First-principles data

Q: What does r2SCAN+rVV10 give for C6H4F2 (P21/c)?
A: The mean net atomic charge of C from Bader analysis is 0.17 e, the mean net atomic charge of H from Bader analysis is 0.09 e and the mean net atomic charge of F from Bader analysis is -0.68 e.

Task: estimate the r2SCAN+rVV10 result for KNaHfTe3 (No. 12).
Answer: barycentre of the filled part of the Te 5p band referenced to the valence band edge Ev -1.97 eV

Task: estimate the r2SCAN meta-GGA result for ScIr5Ga4 (No. 123).
Answer: 3d orbital population per Sc atom (occupied states) 1.8, occupied Sc 3d band center relative to the Fermi level -2.35 eV, 5d orbital population per Ir atom (occupied states) 8.1, occupied Ir 5d band center relative to the Fermi level -3.13 eV, 4s orbital population per Ga atom (occupied states) 1.0 and occupied Ga 4s band center relative to the Fermi level -8.37 eV

Q: What does HSE06 hybrid DFT give for MoP3O9 (No. 9)?
A: The calculated lowest direct bandgap is 4.64 eV.

Q: What does r2SCAN meta-GGA give for LaAg3In2 (No. 65)?
A: The spectral extent of optical hyperbolicity is 0.00 eV and the absorptive part ε2 of the interband dielectric function averaged from 800 to 2500 nm is 29.

Task: estimate the r2SCAN meta-GGA result for Ba2Au3Sb (No. 69).
Answer: perceptual lightness L* 71, CIE a* 5, color parameter b* 3 and colour coordinate C* (CIELAB) 6

Q: What does r2SCAN+rVV10 give for C13H14BrNO (No. 2)?
A: The mean net atomic charge of C from Bader analysis is 0.12 e, the mean net atomic charge of H from Bader analysis is 0.08 e, the mean net atomic charge of O from Bader analysis is -1.23 e, the mean net atomic charge of N from Bader analysis is -1.30 e and the mean net atomic charge of Br from Bader analysis is -0.11 e.

Task: estimate the r2SCAN meta-GGA result for Sr3Zn2In3 (No. 63).
Answer: electronic density of states at the Fermi level N(EF) 0.68 per eV per atom

Q: What does r2SCAN+rVV10 give for Nb3Cl8 (No. 164)?
A: The band gap pressure coefficient is -12.7 meV/GPa, the calculated V(dE_g/dV) is 0.35 eV, the calculated logarithmic volume derivative of the minimum direct bandgap is 0.25 eV, the volume dependence of the magnetic moment, ∂ln m/∂ln V is 0.15 and the K is 27.7 GPa.

Task: estimate the r2SCAN+rVV10 result for Rb2U2HfSe6 (No. 12).
Answer: Vzz(Rb) -4.60 ×10²¹ V/m², rubidium electric field gradient (EFG) asymmetry parameter 0.21, magnitude of the Rb quadrupole coupling constant 14.9 MHz, highest pure quadrupole resonance frequency of rubidium 7.48 MHz, Vzz(Hf) -2.52 ×10²¹ V/m² and hafnium electric field gradient (EFG) asymmetry parameter 0.86

Task: estimate the r2SCAN meta-GGA result for ScRh4Ge6 (No. 121).
Answer: Sc 3d PDOS at EF (states/eV/Sc atom) 0.91, Rh 4d PDOS at EF (states/eV/Rh atom) 0.41, Ge 4s PDOS at EF (states/eV/Ge atom) 0.036 and Ge 4p PDOS at EF (states/eV/Ge atom) 0.26

Task: estimate the r2SCAN meta-GGA result for Ac2MnN4 (No. 11).
Answer: electronic density of states at the Fermi level N(EF) 0.35 per eV per atom

Task: estimate the r2SCAN+rVV10 result for TlBaTeBr (No. 166).
Answer: average volume per atom 39.8 Å³ per atom

Task: estimate the r2SCAN+rVV10 result for Na3Nd2DySe6 (No. 12).
Answer: hole effective mass at 5° from the normal to the ab plane 1.0 m_e and mh* perpendicular to that direction 1.1 m_e

Task: estimate the r2SCAN meta-GGA result for La2Ni8RhAl (Cmmm).
Answer: avg. Bader vol. (La) 19.4 Å³, avg. Bader vol. (Ni) 13.9 Å³, avg. Bader vol. (Rh) 17.4 Å³ and avg. Bader vol. (Al) 8.8 Å³

Q: What does r2SCAN with spin–orbit coupling give for KTaWO6 (Ima2)?
A: The valence-band spin splitting is 2 meV, the valence-band spin-splitting coefficient α is 0.06 eV Å, the spin-splitting energy ΔE (CB) is 15 meV and the k-linear conduction-band spin-splitting coefficient is 0.20 eV Å.

Task: estimate the r2SCAN meta-GGA result for La6NiRh2 (No. 14).
Answer: La 5d PDOS at EF (states/eV/La atom) 1.13, La 4f PDOS at EF (states/eV/La atom) 0.10, Ni 3d PDOS at EF (states/eV/Ni atom) 0.24 and Rh 4d PDOS at EF (states/eV/Rh atom) 0.21

Q: What does r2SCAN+rVV10 give for C44H24N4 (No. 2)?
A: The hole effective mass at 10 degrees from the crystallographic a direction is 5.3 m_e and the effective hole mass 12° away from the [101] direction is 16 m_e.

Q: What does HSE06 hybrid DFT give for C12H28O4P2S4 (P-1)?
A: The calculated energy band gap is 4.21 eV.

Q: What does HSE06 hybrid DFT give for SrRuOsO6 (No. 149)?
A: The calculated energy band gap is 1.33 eV.

Task: estimate the r2SCAN meta-GGA result for TaMnB4 (No. 191).
Answer: on-site magnetic moment m_Ta -0.04 Bohr magnetons and on-site magnetic moment m_Mn 2.92 Bohr magnetons

Q: What does r2SCAN+U give for Zn2TiWO6 (R3)?
A: The VB1–VB2 splitting in the spin channel of the VBM is 0.42 eV.

Task: estimate the r2SCAN meta-GGA result for Ag3(O2)F2 (No. 12).
Answer: Ag 4d PDOS at EF (states/eV/Ag atom) 0.094, O 2p PDOS at EF (states/eV/O atom) 0.39 and F 2p PDOS at EF (states/eV/F atom) 0.025

Task: estimate the r2SCAN meta-GGA result for Zr3Rh2IrAl3 (No. 189).
Answer: ε″ (interband, 0.5 eV) 70, ε″ (interband, 0.75 eV) 36, ε″ (interband, 1 eV) 29, ε″ (interband, 1.25 eV) 19, ε″ (interband, 1.5 eV) 20 and ε″ (interband, 2 eV) 23

Q: What does r2SCAN meta-GGA give for CaSc2GaO (No. 123)?
A: The 3d orbital population per Sc atom (occupied states) is 1.8, the occupied Sc 3d band center relative to the Fermi level is -2.15 eV, the 4s orbital population per Ga atom (occupied states) is 1.4, the occupied Ga 4s band center relative to the Fermi level is -6.50 eV, the 4p orbital population per Ga atom (occupied states) is 3.1 and the occupied Ga 4p band center relative to the Fermi level is -1.94 eV.

Q: What does r2SCAN meta-GGA give for Cs2SO4 (No. 62)?
A: The avg. Bader vol. (Cs) is 34.5 Å³, the avg. Bader vol. (S) is 3.5 Å³ and the avg. Bader vol. (O) is 17.3 Å³.

Q: What does r2SCAN meta-GGA give for Ba(BF4)F (No. 38)?
A: The density ρ is 4.20 g/cc.

Q: What does r2SCAN+rVV10 give for Nb2Br8Cl (No. 2)?
A: The enthalpy of formation is -1.02 eV/atom.

Task: estimate the r2SCAN+rVV10 result for LaHI2 (No. 160).
Answer: ab-plane effective electron mass 1.8 m_e and electron effective mass along [001] 2.5 m_e

Q: What does r2SCAN+rVV10 give for Ba3AlAs3 (No. 62)?
A: The Al–As nearest-neighbor distance is 2.48 Å and the Ba–As nearest-neighbor distance is 3.19 Å.

Task: estimate the r2SCAN meta-GGA result for Ta2Ni2Pt (No. 127).
Answer: reflectivity at 450 nm 53 %, reflectivity at 550 nm 47 %, reflectivity at 633 nm 46 % and reflectivity at 650 nm 46 %

Task: estimate the r2SCAN+rVV10 result for Rb2MgBrCl3 (No. 71).
Answer: electron m* (∥ b) 0.38 m_e, me* along a 0.40 m_e and electron effective mass along [001] 0.44 m_e